Relaxed structures from a DFT study of Cd on Zn's site at the Zn core of the 30° Shockley partial in ZnTe (F-43m)

They can include metastable forms and reference structures, such as a clean host or a free molecule. Learned potentials proposed many of the starting structures, and made any amorphous part.

The defect in the dipole's cell (CdTe288Zn287, charge -1, net moment 1 μB), relaxed in r2SCAN:
576
Lattice="23.1802 -21.2111 1.0321 21.8721 21.2111 -1.1864 0 0 17.2967" pbc="T T T"
Te 11.877 10.11 -0.562
Zn 29.39 11.079 -0.531
Te 29.39 13.7 -0.492
Te 16.931 6.583 -0.387
Te 24.456 6.617 -0.351
Zn 26.935 7.52 -0.413
Te 19.412 10.123 -0.379
Te 26.91 10.158 -0.432
Zn 14.385 10.985 -0.448
Zn 21.909 11.016 -0.375
Te 14.415 13.651 -0.438
Zn 16.926 14.53 -0.362
Zn 24.421 14.566 -0.383
Zn 24.526 3.974 -0.266
Zn 19.426 7.47 -0.35
Te 21.922 13.664 -0.349
Te 24.46 17.208 -0.308
Zn 19.504 18.088 -0.26
Zn 22.227 0.436 -0.076
Zn 29.643 0.501 -0.127
Zn 14.736 0.343 0.001
Zn 19.898 -3.098 0.108
Zn 27.424 -3.108 0.149
Te 17.426 -3.984 0.172
Te 30.06 -7.495 0.289
Te 32.596 -3.905 0.286
Te 15.007 -7.515 0.355
Zn 32.568 -6.589 0.376
Zn 12.474 -3.079 0.355
Zn 10.017 -6.626 0.59
Te 10.002 -4.021 0.643
Te 40.168 -4.025 0.748
Zn 35.154 -3.09 0.677
Zn 5.091 -3.088 0.812
Te 42.839 -0.465 0.903
Te 5.182 -0.441 0.932
Te 35.368 -0.452 0.99
Zn 40.379 0.446 0.959
Zn 2.738 0.458 1.033
Te 40.551 3.091 1.185
Zn 5.518 3.973 1.281
Zn 35.663 4.107 1.369
Te 35.685 6.723 1.417
Zn 8.108 7.465 1.487
Te 10.69 2.973 1.569
Te 33.164 3.366 1.6
Zn 30.653 7.599 1.604
Te 30.647 10.218 1.615
Zn 13.173 3.897 1.722
Te 13.153 6.571 1.676
Te 28.197 6.641 1.742
Te 15.651 10.115 1.725
Zn 25.658 11.04 1.738
Zn 28.155 14.587 1.687
Zn 28.249 4.002 1.837
Te 20.703 6.604 1.821
Zn 15.654 7.451 1.761
Zn 23.191 7.494 1.81
Te 23.167 10.14 1.784
Zn 18.152 10.998 1.78
Te 18.175 13.654 1.802
Te 25.661 13.679 1.768
Zn 20.679 14.546 1.818
Te 18.288 3.07 1.881
Te 25.789 3.085 1.903
Zn 20.769 3.955 1.903
Te 20.73 17.196 1.894
Zn 23.237 18.105 1.868
Zn 11.172 0.3 1.984
Te 23.491 -0.456 2.101
Te 30.765 -0.52 2.063
Zn 18.5 0.428 2.099
Zn 25.954 0.444 2.074
Te 16.052 -0.472 2.17
Te 26.155 -18.103 2.287
Zn 21.181 -17.216 2.316
Te 21.17 -3.98 2.279
Te 28.698 -4.01 2.338
Zn 16.168 -3.107 2.339
Zn 23.653 -3.1 2.265
Te 21.25 -14.571 2.394
Te 28.755 -14.577 2.408
Zn 23.756 -13.688 2.377
Te 23.77 -11.038 2.4
Zn 26.276 -10.17 2.419
Zn 18.785 -10.138 2.436
Te 18.751 -7.502 2.413
Te 26.255 -7.518 2.383
Zn 28.759 -6.662 2.436
Zn 21.239 -6.623 2.366
Zn 31.198 -3.132 2.377
Zn 16.308 -13.641 2.485
Te 31.302 -11.07 2.509
Te 16.293 -11.014 2.516
Zn 13.756 -6.645 2.533
Te 13.717 -4.028 2.485
Cd 33.224 0.703 2.477
Zn 33.809 -10.19 2.614
Te 33.825 -7.509 2.56
Zn 11.28 -10.141 2.681
Te 11.267 -7.523 2.724
Zn 36.347 -6.676 2.754
Te 36.411 -4.016 2.829
Zn 8.808 -3.099 2.849
Te 6.305 -3.996 2.949
Zn 38.941 -3.137 2.922
Te 8.861 -0.475 3.086
Te 39.164 -0.483 3.117
Zn 36.715 0.414 3.148
Zn 6.441 0.481 3.088
Zn 44.078 0.451 3.084
Te 1.484 -0.451 3.181
Te 6.778 3.109 3.447
Zn 39.33 3.997 3.362
Te 36.847 3.079 3.468
Zn 9.368 3.919 3.642
Zn 34.422 7.589 3.596
Te 9.354 6.589 3.674
Zn 31.922 4.196 3.781
Te 31.906 6.793 3.767
Zn 11.874 7.438 3.819
Te 11.882 10.12 3.765
Zn 29.392 11.077 3.797
Te 29.39 13.701 3.835
Te 14.509 3.049 3.94
Te 16.935 6.592 3.941
Zn 26.937 7.523 3.907
Te 19.413 10.127 3.946
Te 26.911 10.16 3.892
Zn 14.389 10.988 3.88
Zn 21.91 11.018 3.949
Te 14.419 13.652 3.891
Zn 24.422 14.567 3.941
Te 29.525 3.1 3.977
Zn 16.997 3.937 4.024
Te 24.458 6.617 3.972
Zn 19.43 7.475 3.977
Te 21.923 13.665 3.974
Zn 16.929 14.528 3.968
Te 24.46 17.209 4.013
Te 22.052 3.079 4.081
Zn 24.524 3.973 4.055
Zn 19.506 18.088 4.07
Zn 29.618 0.439 4.235
Te 12.356 -0.498 4.312
Te 19.774 -0.456 4.273
Te 27.172 -0.459 4.277
Zn 14.79 0.422 4.321
Zn 22.236 0.437 4.251
Te 24.925 -3.985 4.445
Zn 19.906 -3.098 4.435
Te 22.405 -18.111 4.468
Zn 24.924 -17.216 4.457
Te 24.999 -14.564 4.536
Te 22.496 -7.507 4.533
Zn 24.992 -6.634 4.535
Te 17.436 -3.99 4.501
Zn 27.417 -3.103 4.47
Te 17.52 -14.571 4.629
Zn 20.016 -13.681 4.565
Zn 27.52 -13.696 4.573
Te 20.024 -11.036 4.593
Te 27.541 -11.035 4.588
Zn 22.521 -10.155 4.562
Te 30.063 -7.502 4.613
Zn 17.494 -6.624 4.58
Te 32.591 -3.902 4.586
Zn 12.457 -3.106 4.638
Zn 30.06 -10.177 4.666
Zn 15.039 -10.143 4.692
Te 15.014 -7.519 4.685
Zn 32.568 -6.589 4.693
Te 12.541 -11.001 4.827
Zn 10.021 -6.642 4.91
Te 10.003 -4.03 4.982
Zn 35.146 -3.125 4.98
Te 40.171 -4.027 5.084
Zn 5.092 -3.089 5.13
Te 42.841 -0.466 5.243
Te 5.189 -0.442 5.241
Zn 33.146 0.727 5.236
Te 35.466 -0.477 5.336
Zn 40.383 0.447 5.303
Zn 10.046 0.301 5.409
Zn 2.743 0.46 5.35
Te 40.551 3.094 5.509
Zn 5.533 3.969 5.622
Zn 35.67 4.072 5.641
Te 35.677 6.693 5.726
Te 10.587 2.965 5.811
Zn 8.118 7.448 5.846
Te 33.182 3.261 5.892
Zn 30.648 7.61 5.946
Te 13.128 6.519 6.002
Te 30.646 10.226 5.953
Zn 28.146 14.581 6.015
Zn 13.136 3.815 6.056
Zn 28.251 4.003 6.109
Te 20.705 6.605 6.146
Te 28.195 6.644 6.065
Zn 15.628 7.427 6.087
Zn 23.192 7.494 6.132
Te 15.643 10.097 6.051
Te 23.165 10.139 6.108
Zn 18.145 10.988 6.106
Zn 25.656 11.036 6.062
Te 18.174 13.646 6.129
Te 25.655 13.673 6.092
Zn 20.679 14.543 6.144
Te 18.295 3.07 6.21
Te 25.79 3.089 6.226
Zn 20.774 3.957 6.229
Te 20.735 17.193 6.221
Zn 23.243 18.104 6.194
Te 23.484 -0.455 6.44
Te 31.037 -0.4 6.367
Zn 18.505 0.427 6.416
Zn 25.942 0.449 6.42
Te 16.057 -0.465 6.486
Te 26.164 -18.103 6.612
Zn 21.181 -17.214 6.64
Te 21.172 -3.981 6.608
Zn 23.654 -3.1 6.593
Te 21.252 -14.567 6.718
Te 28.761 -14.581 6.74
Zn 23.758 -13.681 6.7
Te 23.778 -11.029 6.723
Zn 26.283 -10.152 6.741
Te 18.751 -7.506 6.742
Te 26.274 -7.496 6.705
Zn 21.238 -6.624 6.692
Te 28.741 -3.959 6.651
Zn 16.156 -3.104 6.65
Zn 31.239 -3.05 6.672
Zn 16.301 -13.656 6.803
Te 31.305 -11.08 6.845
Te 16.29 -11.027 6.841
Zn 18.782 -10.143 6.761
Zn 13.754 -6.627 6.848
Zn 28.78 -6.623 6.751
Te 13.702 -4.011 6.802
Zn 33.807 -10.186 6.939
Te 33.822 -7.505 6.882
Zn 11.281 -10.133 7.007
Te 11.268 -7.515 7.054
Zn 36.345 -6.675 7.079
Te 36.4 -4.009 7.155
Zn 8.768 -3.061 7.153
Zn 38.931 -3.132 7.248
Te 6.287 -4.007 7.274
Zn 6.48 0.393 7.41
Zn 44.09 0.451 7.414
Te 1.497 -0.451 7.506
Te 8.873 -0.508 7.545
Te 39.125 -0.472 7.453
Zn 36.692 0.502 7.507
Zn 39.348 4.008 7.688
Te 6.763 3.057 7.784
Te 36.847 3.128 7.794
Zn 34.428 7.57 7.906
Zn 9.354 3.787 7.988
Te 9.363 6.509 8.016
Zn 31.91 4.107 8.059
Te 31.926 6.723 8.073
Zn 11.862 7.426 8.137
Te 11.877 10.111 8.085
Zn 29.388 11.082 8.128
Zn 26.934 7.521 8.229
Te 26.909 10.159 8.217
Zn 14.385 10.984 8.202
Te 14.416 13.652 8.215
Te 29.389 13.702 8.162
Te 14.493 3.01 8.268
Te 29.499 3.123 8.294
Zn 16.969 3.924 8.339
Te 16.93 6.583 8.262
Te 24.455 6.62 8.298
Zn 19.425 7.47 8.298
Te 19.412 10.123 8.27
Zn 21.909 11.016 8.272
Te 21.923 13.664 8.3
Zn 16.927 14.529 8.29
Zn 24.421 14.566 8.266
Te 24.462 17.208 8.342
Te 22.053 3.08 8.407
Zn 24.525 3.978 8.375
Zn 19.505 18.088 8.393
Te 12.338 -0.55 8.507
Zn 29.711 0.497 8.489
Te 19.763 -0.455 8.603
Te 27.26 -0.447 8.575
Zn 14.734 0.343 8.65
Zn 22.224 0.438 8.583
Te 22.407 -18.11 8.792
Zn 24.925 -17.215 8.777
Te 17.426 -3.985 8.821
Te 24.946 -3.973 8.767
Zn 19.899 -3.098 8.759
Zn 27.441 -3.097 8.786
Te 24.998 -14.562 8.858
Zn 20.021 -13.675 8.889
Zn 27.515 -13.688 8.893
Te 20.029 -11.031 8.917
Te 27.54 -11.027 8.91
Zn 22.527 -10.149 8.885
Te 22.507 -7.501 8.856
Te 30.06 -7.488 8.933
Zn 17.488 -6.621 8.904
Zn 25.004 -6.625 8.857
Te 32.58 -3.901 8.905
Te 17.522 -14.563 8.953
Zn 30.055 -10.161 8.983
Zn 15.035 -10.144 9.012
Te 15.008 -7.518 9.003
Zn 32.568 -6.591 9.016
Zn 12.474 -3.079 9.004
Te 12.539 -11.018 9.145
Zn 10.017 -6.625 9.24
Te 10.001 -4.021 9.293
Zn 35.119 -3.141 9.308
Te 40.168 -4.024 9.405
Zn 5.092 -3.087 9.461
Te 35.379 -0.457 9.629
Te 42.834 -0.465 9.564
Te 5.184 -0.44 9.582
Zn 40.375 0.448 9.627
Zn 2.74 0.459 9.684
Te 40.553 3.094 9.836
Zn 5.518 3.974 9.93
Zn 35.692 4.092 9.984
Te 35.675 6.706 10.055
Zn 8.109 7.467 10.135
Zn 33.177 0.73 10.164
Te 10.69 2.973 10.217
Te 33.182 3.288 10.232
Zn 30.663 7.579 10.249
Te 13.153 6.572 10.324
Te 30.652 10.201 10.267
Zn 28.153 14.59 10.338
Zn 13.172 3.898 10.371
Te 28.198 6.646 10.387
Zn 15.654 7.451 10.41
Te 15.651 10.115 10.375
Te 23.165 10.141 10.433
Zn 18.153 10.998 10.429
Zn 25.656 11.04 10.386
Te 25.661 13.679 10.417
Te 18.286 3.07 10.529
Te 25.789 3.086 10.547
Zn 20.767 3.957 10.55
Zn 28.24 4.012 10.45
Te 20.701 6.605 10.47
Zn 23.188 7.496 10.457
Te 18.176 13.654 10.452
Zn 20.68 14.545 10.467
Te 20.732 17.195 10.544
Zn 23.239 18.105 10.518
Zn 11.172 0.3 10.632
Te 23.513 -0.451 10.749
Te 30.969 -0.439 10.723
Zn 18.494 0.428 10.748
Zn 25.982 0.446 10.715
Te 16.048 -0.473 10.819
Te 26.156 -18.102 10.937
Te 21.178 -3.978 10.927
Zn 23.662 -3.097 10.912
Zn 21.185 -17.212 10.966
Te 21.253 -14.566 11.042
Zn 23.76 -13.681 11.025
Te 23.778 -11.028 11.048
Te 26.274 -7.497 11.031
Zn 21.242 -6.621 11.013
Te 28.74 -3.965 10.982
Zn 16.166 -3.108 10.987
Zn 31.252 -3.109 11.024
Te 28.756 -14.575 11.056
Zn 16.305 -13.651 11.128
Zn 26.285 -10.154 11.067
Zn 18.783 -10.141 11.083
Te 18.753 -7.503 11.062
Zn 28.781 -6.631 11.082
Te 13.715 -4.031 11.133
Te 31.303 -11.067 11.157
Te 16.289 -11.022 11.163
Te 33.823 -7.505 11.205
Zn 13.755 -6.648 11.18
Zn 33.81 -10.189 11.26
Zn 11.281 -10.147 11.326
Te 11.267 -7.529 11.372
Zn 36.343 -6.671 11.402
Te 36.394 -4 11.477
Zn 8.808 -3.098 11.498
Te 6.305 -3.994 11.599
Zn 38.93 -3.13 11.57
Te 8.862 -0.474 11.735
Zn 6.442 0.482 11.736
Zn 44.08 0.452 11.738
Te 1.484 -0.451 11.831
Te 39.097 -0.467 11.769
Zn 36.66 0.497 11.817
Zn 39.35 4.009 12.013
Te 6.779 3.11 12.095
Te 36.845 3.123 12.127
Zn 34.428 7.575 12.242
Zn 9.368 3.92 12.291
Te 9.354 6.59 12.321
Zn 31.895 4.12 12.42
Te 31.924 6.729 12.401
Te 11.881 10.122 12.413
Zn 29.393 11.074 12.44
Zn 11.874 7.439 12.467
Te 26.91 10.16 12.539
Zn 14.388 10.992 12.527
Te 14.416 13.658 12.538
Te 29.39 13.697 12.482
Te 14.509 3.049 12.589
Te 29.492 3.121 12.626
Te 16.934 6.592 12.589
Te 24.456 6.619 12.619
Zn 19.429 7.475 12.626
Zn 26.933 7.524 12.553
Te 19.413 10.126 12.595
Zn 21.91 11.017 12.598
Te 21.923 13.665 12.623
Zn 16.927 14.533 12.614
Zn 24.422 14.566 12.59
Te 22.05 3.079 12.726
Zn 16.996 3.937 12.673
Zn 24.521 3.976 12.698
Te 24.462 17.209 12.662
Zn 19.503 18.09 12.716
Te 19.775 -0.457 12.917
Te 27.24 -0.452 12.904
Zn 22.236 0.437 12.89
Zn 29.679 0.498 12.866
Te 12.355 -0.499 12.961
Zn 14.788 0.422 12.97
Te 22.406 -18.109 13.119
Zn 24.925 -17.214 13.106
Te 17.436 -3.992 13.148
Te 24.943 -3.975 13.092
Zn 19.906 -3.099 13.08
Zn 27.439 -3.102 13.119
Te 25 -14.562 13.184
Zn 20.019 -13.675 13.213
Zn 27.52 -13.694 13.221
Te 20.026 -11.031 13.241
Te 27.541 -11.032 13.236
Zn 22.525 -10.149 13.209
Te 22.504 -7.501 13.18
Zn 17.492 -6.626 13.227
Zn 25.001 -6.626 13.182
Te 32.584 -3.913 13.248
Te 17.519 -14.563 13.278
Zn 30.059 -10.177 13.313
Zn 15.037 -10.15 13.339
Te 15.013 -7.525 13.332
Te 30.061 -7.499 13.262
Zn 32.569 -6.604 13.346
Zn 12.456 -3.107 13.285
Te 12.538 -11.015 13.472
Zn 10.021 -6.645 13.557
Te 10.003 -4.033 13.63
Zn 35.124 -3.133 13.64
Te 40.165 -4.02 13.728
Zn 5.092 -3.088 13.779
Te 42.822 -0.463 13.885
Te 5.191 -0.441 13.889
Zn 40.36 0.449 13.948
Te 35.37 -0.451 13.963
Zn 2.747 0.461 13.998
Zn 10.046 0.301 14.057
Te 40.548 3.095 14.162
Zn 5.534 3.969 14.27
Zn 35.689 4.09 14.323
Te 35.674 6.704 14.385
Zn 33.171 0.73 14.548
Te 10.587 2.965 14.459
Zn 8.118 7.447 14.493
Te 33.178 3.29 14.571
Te 13.128 6.52 14.65
Zn 30.656 7.592 14.578
Te 30.65 10.211 14.588
Zn 13.136 3.816 14.704
Te 28.194 6.649 14.711
Zn 15.628 7.427 14.736
Te 15.642 10.098 14.698
Zn 25.655 11.035 14.711
Te 25.655 13.673 14.74
Zn 28.145 14.581 14.66
Zn 28.231 4.015 14.787
Te 20.705 6.604 14.794
Zn 23.192 7.493 14.782
Te 23.165 10.138 14.757
Zn 18.145 10.989 14.753
Te 18.174 13.647 14.774
Zn 20.678 14.543 14.791
Zn 23.242 18.104 14.84
Te 18.295 3.07 14.857
Te 25.78 3.086 14.869
Zn 20.775 3.956 14.877
Te 20.734 17.194 14.865
Zn 25.949 0.445 15.04
Te 16.057 -0.466 15.133
Te 23.489 -0.456 15.07
Te 30.959 -0.447 15.056
Zn 18.505 0.426 15.061
Zn 23.655 -3.1 15.237
Te 26.166 -18.103 15.26
Zn 21.18 -17.213 15.29
Zn 23.757 -13.681 15.348
Zn 21.238 -6.624 15.338
Te 21.173 -3.981 15.253
Te 28.737 -3.968 15.311
Zn 16.156 -3.105 15.297
Te 21.251 -14.567 15.366
Te 28.761 -14.581 15.387
Te 23.776 -11.03 15.371
Zn 26.282 -10.155 15.391
Zn 18.782 -10.142 15.41
Te 18.751 -7.505 15.389
Te 26.272 -7.499 15.354
Zn 28.778 -6.633 15.407
Te 13.702 -4.013 15.449
Zn 31.252 -3.119 15.371
Zn 16.304 -13.653 15.458
Te 31.305 -11.08 15.492
Te 16.289 -11.024 15.49
Te 33.822 -7.508 15.536
Zn 13.753 -6.629 15.495
Zn 33.807 -10.188 15.589
Zn 11.281 -10.138 15.654
Te 11.267 -7.52 15.701
Zn 36.342 -6.669 15.726
Te 36.392 -4.002 15.804
Zn 8.768 -3.062 15.801
Te 6.287 -4.007 15.921
Zn 38.924 -3.127 15.893
Te 1.496 -0.451 16.148
Te 39.096 -0.466 16.089
Zn 6.481 0.393 16.059
Zn 44.089 0.451 16.051
Te 8.874 -0.509 16.194
Zn 36.656 0.5 16.178
Zn 39.339 4.008 16.341
Te 6.763 3.057 16.433
Te 36.838 3.131 16.466
Zn 9.354 3.787 16.636
Zn 34.424 7.576 16.574
Te 9.363 6.508 16.664
Te 31.917 6.742 16.722
Zn 31.885 4.128 16.758
Zn 11.862 7.426 16.786
Te 14.494 3.01 16.916
Te 29.482 3.123 16.95
Zn 16.97 3.924 16.988
Te 22.053 3.078 17.054
Te 12.34 -0.55 17.155
Te 19.765 -0.456 17.245
Te 27.204 -0.458 17.216
Te 22.407 -18.111 17.439
Zn 24.925 -17.216 17.425
Te 24.931 -3.982 17.415
Te 24.996 -14.564 17.506
Zn 20.019 -13.677 17.538
Zn 27.514 -13.691 17.541
Zn 22.523 -10.153 17.534
Te 22.5 -7.506 17.504
Zn 24.996 -6.633 17.506
Te 17.521 -14.563 17.605
Te 20.026 -11.033 17.565
Te 27.539 -11.031 17.558
Zn 30.055 -10.165 17.631
Zn 17.488 -6.62 17.552
Zn 15.035 -10.142 17.663
Te 12.538 -11.012 17.796
